Computed values

* Nb2CrMn (space group Fm-3m), uniaxial [001] strain of -2%: HISS (remark: without LO-TO splitting) highest phonon wavenumber at q = 0 (without LO–TO splitting) 313 cm-1